First-principles data

B incorporated on the C sublattice (B_C) in barium carbonate in C2/m, no. 12 (25% B) was studied in GGA-PBEsol (remark: doubtful), where its net spin moment of the cell equals 1 μB and its largest spin moment on one atom equals 0.175 μB. Within DFT-LDA, a neutral Al vacancy (site 2 of 3) in ScAl5N6 in R3 (24-atom cell) is found to have a net spin moment of the cell of 3 μB and a largest spin moment on one atom of 0.810 μB. Zn incorporated on the Ga sublattice (Zn_Ga) in indium gallium oxide (InGaO3) in R3c, no. 161 (25% Zn) was studied in r²SCAN+D3(BJ), where its net spin moment of the cell equals 1 μB and its largest spin moment on one atom equals 0.163 μB. P incorporated on the S sublattice (P_S) (site 2 of 4) in ordered In0.25Ga0.75S in P3m1, no. 156 (1 in 16) was studied in DFT-LDA (remark: doubtful), where its net spin moment of the cell equals 0.381 μB and its largest spin moment on one atom equals 0.041 μB. Within r2SCAN meta-GGA, Co incorporated on the Ru sublattice (Co_Ru) in marcasite ruthenium diphosphide (12.5% Co) is found to have a net spin moment of the cell of 1 μB and a largest spin moment on one atom of 0.787 μB. A neutral Cl vacancy in rock-salt KCl in Fm-3m (32-atom cell) was studied in GGA-PBEsol (remark: doubtful), where its net spin moment of the cell equals 0.993 μB. Within r2SCAN meta-GGA, C substituting for N (site 3 of 4) in Ge3N4 in P31c (1 in 16) is found to have a net spin moment of the cell of 0.999 μB and a largest spin moment on one atom of 0.425 μB. Within GGA-PBE, a neutral Sc monovacancy (V_Sc) (site 2 of 2) in ordered Sc0.6Al0.4N in R-3m, no. 166 (40-atom cell) (remark: doubtful: the moment doesn't fit the electron count, so bands are partly filled on this k-mesh) is found to have a net spin moment of the cell of 0.631 μB and a largest spin moment on one atom of 0.068 μB. Within GGA-PBE, Ta incorporated on the Zr sublattice (Ta_Zr) in ordered Hf0.75Zr0.25O2 in P-4m2, no. 115 (1 in 4) is found to have a net spin moment of the cell of 0.998 μB and a largest spin moment on one atom of 0.651 μB. Within DFT-LDA, Br substituting for S in In4TeSe2S in P3m1 (1 in 4) (remark: doubtful) is found to have a net spin moment of the cell of 0.001 μB and a largest spin moment on one atom of 0.000 μB. Within GGA-PBEsol, a neutral Al monovacancy (V_Al) in lithium aluminum disulfide in P3m1, no. 156 (36-atom cell) is found to have a net spin moment of the cell of 1 μB and a largest spin moment on one atom of 0.273 μB. Within GGA-PBE, Ge substituting for B in Zn2BVAs4 in I-4 (1 in 4) is found to have a net spin moment of the cell of 0.925 μB and a largest spin moment on one atom of 0.306 μB. Sn incorporated on the Nb sublattice (Sn_Nb) in niobium vanadium oxide (NbVO5) in Cm, no. 8 (1 in 4) was studied in DFT-LDA (remark: doubtful), where its net spin moment of the cell equals 0.267 μB and its largest spin moment on one atom equals 0.026 μB. Within GGA-PBEsol, Mn substituting for Cu in Cu2O in Pn-3m (1 in 16) is found to have a net spin moment of the cell of 4.031 μB and a largest spin moment on one atom of 3.182 μB. Zn incorporated on the In sublattice (Zn_In) (site 3 of 4) in ordered In0.625Sc0.375N in Cmm2, no. 35 (20% Zn) was studied in GGA-PBEsol (remark: doubtful), where its net spin moment of the cell equals 0.200 μB and its largest spin moment on one atom equals 0.045 μB. Al incorporated on the Si sublattice (Al_Si) (site 3 of 3) in silica in C2, no. 5 (1 in 8) was studied in GGA-PBE, where its net spin moment of the cell equals 1 μB and its largest spin moment on one atom equals 0.146 μB. A neutral C vacancy (V_C) (site 2 of 2) in carbon in C2/m, no. 12 (36-atom cell) was studied in DFT-LDA (remark: doubtful: the moment doesn't fit the electron count, so bands are partly filled on this k-mesh), where its net spin moment of the cell equals 0.768 μB and its largest spin moment on one atom equals 0.085 μB. Within r2SCAN meta-GGA, Cu incorporated on the Mg sublattice (Cu_Mg) (site 2 of 3) in magnesium zinc oxide (Mg5ZnO6) in C2/m, no. 12 (10% Cu) is found to have a net spin moment of the cell of 0.999 μB and a largest spin moment on one atom of 0.638 μB. N substituting for O (site 3 of 3) in β-Ga2O3 in C2/m (16.7% N) was studied in r2SCAN meta-GGA, where its net spin moment of the cell equals 1 μB and its largest spin moment on one atom equals 0.318 μB. Sb incorporated on the Si sublattice (Sb_Si) in Si2CO6 in C2, no. 5 (25% Sb) was studied in GGA-PBEsol, where its net spin moment of the cell equals 1 μB and its largest spin moment on one atom equals 0.164 μB. Within r2SCAN meta-GGA, P incorporated on the Se sublattice (P_Se) (site 2 of 4) in aluminum selenide in R3, no. 146 (1 in 24) is found to have a net spin moment of the cell of 0.998 μB and a largest spin moment on one atom of 0.075 μB. Within r2SCAN meta-GGA, Pb incorporated on the Bi sublattice (Pb_Bi) in monoclinic bismuth antimonate in C2/c, no. 15 (16.7% Pb) is found to have a net spin moment of the cell of 1 μB and a largest spin moment on one atom of 0.246 μB. Within GGA-PBEsol, In incorporated on the Sn sublattice (In_Sn) in ordered Sn0.5Ge0.5O2 in Pmn21, no. 31 (1 in 4) (remark: doubtful) is found to have a net spin moment of the cell of 0.349 μB and a largest spin moment on one atom of 0.071 μB. A neutral Mg monovacancy (V_Mg) in ordered Mg0.25Zn0.75O in Amm2, no. 38 (32-atom cell) was studied in GGA-PBE, where its net spin moment of the cell equals 1.999 μB and its largest spin moment on one atom equals 0.250 μB.